| formula | space group | case | theory | result |
|---|---|---|---|---|
| Sr4RhPt | C2/c | - | r2SCAN | heat of formation -0.5 eV per atom |
| tetragonal YTi$_{2}$Co$_{3}$(110) | P4/mmm | 10.5 Å film | HSE06 | calculated band gap E$_{g}$ 0.0 eV |
| Tl2ZnF4 | I4/mmm | (001) surface, 13.8 Å film | r2SCAN | electron affinity (EA) 2.0 eV |
| monoclinic InSbSe | Cm | - | HSE06+D3 | average spacing between adjacent layers 7.365 angstrom |
| Y6TaNbO14 | C2/m | neutral Nb interstitial, 44-atom cell | DD-PBE0 | calculated energy separation between the highest filled and lowest empty states 2.521 eV; net spin magnetization integrated over the cell 1 μB; maximum spin magnetic moment on a single atom 0.496 μB |
| orthorhombic La$_{2}$Ru$_{2}$Al | Immm | neutral ruthenium vacancy, 35-atom cell | HSE06 | density of states N(E) averaged over approximately E$_{F}$ ± 0.4 eV 0.538 states/eV per atom |
| trigonal cesium hexachloroplumbate(IV) (Cs$_{2}$PbCl$_{6}$) | P$\bar{3}$ | neutral cesium vacancy, 27-atom cell, from the pure elements | PBEsol | ΔE$_{f}$ 5.7 eV |
| Cs$_{2}$MoOF$_{5}$ | - | (100)-oriented film, about 10 Å thick ({110} on the underlying cubic axes), with Cl for the outermost F | r2SCAN | electron affinity (EA) 4.2 eV |